Task: estimate the r²SCAN result for Sc4Te5 (I4/m).
Answer: volume 27.8 Å³/atom

Q: What does r²SCAN give for the (310) facet of Li-La-Cu-Al compound LiLaCuAl (F4̄3m)?
A: The surface energy is 0.92 J/m2.

Task: estimate the r2SCAN+rVV10 result for TlSbO₂ (Pbcm).
Answer: formation energy -1.14 eV/atom

Task: estimate the r2SCAN+rVV10 result for K₃Zn₆N₅ (potassium zinc nitride) (P6₃/mmc).
Answer: formation energy 0.15 eV/atom

Task: estimate the r2SCAN+rVV10 result for BaCaSi (barium calcium silicide) (P6̄2m).
Answer: shear modulus 22 GPa and Young's modulus 55 GPa

Q: What does DFT-LDA give for a H interstitial (Hᵢ) in Zr₇N₈ (zirconium nitride) (Fmm2)?
A: The binding energy of one added H atom is 1.65 eV, the volume that one added H atom takes up is -0.7 Å³ and the change of the cell's net moment with one H atom added is 0.00 μB.

Q: What does r²SCAN give for KIr₂P₂F (I4/mmm)?
A: The magnetic moment is 0.00 μB/atom.

Q: What does r2SCAN+D4 give for Ta₂Sb₃Se₂S₂ (P1̄)?
A: The magnetic moment is 0.00 μB/atom.

Task: estimate the HSE result for TiV₂O₄ (titanium vanadium oxide) (Fd3̄m).
Answer: theoretical band gap 2.18 eV

Task: estimate the HSE result for K2Zn2ZrS5 (C2/m).
Answer: theoretical least direct gap 1.53 eV and theoretical band gap with spin-orbit coupling 1.49 eV

Task: estimate the r2SCANh result for CaZnO2 (Pnma).
Answer: volume 11.8 Å³/atom

Q: What does r²SCAN give for CaCo₂Si₂ (calcium cobalt silicide) (I4/mmm)?
A: The formation energy is -0.55 eV/atom.